Calculations on a bilayer of MoSSe (Se-Mo-S from the bottom) on MoSSe (S-Mo-Se from the bottom) midway between AbA BcB and AbA CaC stacking (sites lettered from the bottom, anions in capitals) with rev-vdW-DF2 (remark: not checked against measurements; sensitive to the choice of valence shells) yield a relative energy with respect to AbA BcB stacking of 15.15 meV per unit cell and a spacing of the atomic planes bounding the van der Waals gap of 3.325 Å. With r2SCAN+rVV10, we obtain for a bilayer of WSSe (Se-W-S from the bottom) on WSe2 with its upper layer shifted 5/12 of the cell's long diagonal from AbA AbA stacking (sites lettered from the bottom, anions in capitals, strained to a common lattice, AbA BcB is at 1/3) (remark: not checked against measurements) a relative energy with respect to AbA BcB stacking of 7.64 meV per unit cell, a spacing of the atomic planes bounding the van der Waals gap of 3.364 Å and an out-of-plane potential difference (top minus bottom, in vacuum) of -728.4 mV. With r2SCAN+rVV10, we obtain for a bilayer of MoSSe (Se-Mo-S from the bottom) on MoSe2 with its upper layer shifted 5/6 of the cell's long diagonal from AbA AbA stacking (sites lettered from the bottom, anions in capitals, strained to a common lattice, AbA BcB is at 1/3) (remark: not checked against measurements) a relative energy with respect to AbA BcB stacking of 42.03 meV per unit cell, a spacing of the atomic planes bounding the van der Waals gap of 3.628 Å and an out-of-plane potential difference (top minus bottom, in vacuum) of -719.4 mV. With r2SCAN+rVV10, we obtain for a parallel bilayer of WS2 with its upper layer shifted 5/12 of the cell's long diagonal from AbA AbA stacking (sites lettered from the bottom, anions in capitals, AbA BcB is at 1/3) (remark: not checked against measurements) a relative energy with respect to AbA BcB stacking of 7.86 meV per unit cell, a spacing of the atomic planes bounding the van der Waals gap of 3.194 Å and an out-of-plane potential difference (top minus bottom, in vacuum) of -34.2 mV. Calculations on a bilayer of MoSSe (S-Mo-Se from the bottom) on WSe2 midway between AbA BcB and AbA CaC stacking (stacking notation starts at the bottom, capitals mark anions, common in-plane lattice imposed on the layers) with RPA@PBEsol on r2SCAN+rVV10 geometries (remark: not checked against measurements; sensitive to the layer spacing, which this method didn't relax) yield a relative energy with respect to AbA BcB stacking of 22.39 meV per unit cell. Calculations on a parallel bilayer of WSe2 in AbA AbA stacking (sites lettered from the bottom, anions in capitals) with HSE06-D3(BJ) on r2SCAN+rVV10 geometries (remark: not checked against measurements; sensitive to the layer spacing, which this method didn't relax) yield a relative energy with respect to AbA BcB stacking of 140.48 meV per unit cell. Calculations on the on-top (AbA AbA) configuration of parallel double-layer MoSe$_2$ (biaxial strain of -1%, stacking sequence read from the bottom up, capital letters denote anions) with optB86b-vdW (remark: not checked against measurements; sensitive to the choice of valence shells) yield a relative energy with respect to AbA BcB stacking of 71.23 meV per unit cell and a spacing of the atomic planes bounding the van der Waals gap of 3.794 Å. Calculations on a parallel bilayer of H-MoTe2 in AbA AbA stacking (biaxial strain of +2%, stacking sequence read from the bottom up, capital letters denote anions) with DFT-LDA (remark: not checked against measurements) yield a relative energy with respect to AbA BcB stacking of 100.52 meV per unit cell and a spacing of the atomic planes bounding the van der Waals gap of 4.190 Å. With optB86b-vdW, we obtain for a bilayer of H-WSTe (S-W-Te from the bottom) on WSe2 in AbA AbA stacking (stacking notation starts at the bottom, capitals mark anions, common in-plane lattice imposed on the layers) (remark: not checked against measurements; sensitive to the choice of valence shells) a relative energy with respect to AbA BcB stacking of 80.96 meV per unit cell and a spacing of the atomic planes bounding the van der Waals gap of 3.701 Å. Calculations on a bilayer of WSSe (S-W-Se from the bottom) on MoSSe (S-Mo-Se from the bottom) with its upper layer shifted 7/12 of the cell's long diagonal from AbA AbA stacking (sites lettered from the bottom, anions in capitals, strained to a common lattice, AbA BcB is at 1/3) with r2SCAN+rVV10 (remark: not checked against measurements) yield a relative energy with respect to AbA BcB stacking of 11.73 meV per unit cell, a spacing of the atomic planes bounding the van der Waals gap of 3.273 Å and an out-of-plane potential difference (top minus bottom, in vacuum) of 1446.4 mV. Calculations on a parallel bilayer of WS2 on MoS2 midway between AbA BcB and AbA CaC stacking (stacking notation starts at the bottom, capitals mark anions, common in-plane lattice imposed on the layers) with optB86b-vdW (remark: not checked against measurements; sensitive to the choice of valence shells) yield a relative energy with respect to AbA BcB stacking of 14.53 meV per unit cell and a spacing of the atomic planes bounding the van der Waals gap of 3.169 Å. With rev-vdW-DF2, we obtain for a parallel bilayer of MoSe2 on WSe2 in AbA AbA stacking (sites lettered from the bottom, anions in capitals, strained to a common lattice) (remark: not checked against measurements; sensitive to the choice of valence shells) a relative energy with respect to AbA BcB stacking of 75.24 meV per unit cell and a spacing of the atomic planes bounding the van der Waals gap of 3.792 Å. With optB86b-vdW, we obtain for a bilayer of H-WSTe (S-W-Te from the bottom) on MoSe2 in AbA AbA stacking (stacking notation starts at the bottom, capitals mark anions, common in-plane lattice imposed on the layers) (remark: not checked against measurements; sensitive to the choice of valence shells) a relative energy with respect to AbA BcB stacking of 81.75 meV per unit cell and a spacing of the atomic planes bounding the van der Waals gap of 3.698 Å. With r2SCAN+rVV10, we obtain for a parallel bilayer of MoS2 with its upper layer shifted 1/6 of the cell's long diagonal from AbA AbA stacking (at +2% biaxial strain, sites lettered from the bottom, anions in capitals, AbA BcB is at 1/3) (remark: not checked against measurements) a relative energy with respect to AbA BcB stacking of 46.78 meV per unit cell, a spacing of the atomic planes bounding the van der Waals gap of 3.449 Å and an out-of-plane potential difference (top minus bottom, in vacuum) of -9.6 mV. Calculations on a bilayer of WSSe (S-W-Se from the bottom) in AbA CaC stacking (sites lettered from the bottom, anions in capitals) with HSE06-D3(BJ) on r2SCAN+rVV10 geometries (remark: not checked against measurements; sensitive to the layer spacing, which this method didn't relax) yield a relative energy with respect to AbA BcB stacking of 10.98 meV per unit cell.